Computed values

| formula | system | functional | remark | indium-115 quadrupolar coupling C_Q [MHz] |
|---|---|---|---|---|
| amorphous InGaZnO4 of low density (5.53 g/cm³) | In atom (bonded to 6 O; 3.62 Å from the defect) at an O vacancy holding two H (charge +2; as one H on metal and a hydroxyl; the missing O was bonded to 2 In and 2 Zn; nearest metals In at 1.9 Å, In at 2.1 Å, Zn at 2.4 Å, Zn at 3.1 Å and Ga at 3.6 Å) | LAK on r2SCAN geometries | such values missed their lab check, which had only other elements; a learned potential made the glass | 121 |